Computed values

Within rev-vdW-DF2//r2SCAN+rVV10, the etch step (*O)Si(CH3)3 + HI(g) → (*O)SiI(CH3)2 + CH4(g) (HI replacing CH3) on α-cristobalite SiO2(101) with 2.4 OSiMe3 and 2.4 OH per nm² (1.63 nm² cell) (remark: not checked against measurements) is found to have an adsorption energy before reaction (negative if bound) of -0.15 eV, an energy change of reaction, separated reactants to products after desorption of -0.98 eV, a ΔE_rxn (separated reactants → separated products, most favourable site found) of -1.02 eV, an E(adsorbed products) − E(separated reactants) of -1.15 eV and a desorption energy of the volatile product of 0.17 eV. Within DFT-r2SCAN, a Zn atom (bonded to 3 O; to 4 O without the defect; 2.60 Å from the defect) at interstitial H (charge -1; as a hydroxyl; nearest metals Ga at 2.3 Å, Zn at 2.6 Å, Ga at 2.7 Å, Ga at 3.0 Å and In at 3.6 Å) in InGaZnO₄ (amorphous, low density, 5.24 g/cm³) (remark: such values missed their lab check; a learned potential made the glass; metals trap two of the electrons, and in HSE06 such forms are almost never as stable as charge +1) is found to have a C_Q (e²qQ/h) of ⁶⁷Zn of 24.8 MHz and an asymmetry ηQ of the quadrupole coupling tensor of 0.32.